Calculated properties

Calculations on CdIn2 (Fm-3m) with r2SCAN yield a Debye temperature derived from elastic moduli of 105.8 K. Calculations on GaAlAu (F-43m) (1/1 SL) with PET-OMAD-S (machine-learned potential) yield a Debye temperature derived from elastic moduli of 190.1 K. Calculations on CsRbO6Br2 (R3m) with MACE-MPA-0 (machine-learned potential) (remark: doubtful: it relaxed to a cell whose proportions differ from the given one's by over 8%) yield a Debye temperature derived from elastic moduli of 175.1 K. Calculations on hcp Li with PBEsol yield a Debye temperature derived from elastic moduli of 390.6 K. When Li (P63/mmc) is measured, the Debye temperature is 355 K (hcp, calorimetric, low-temperature limit).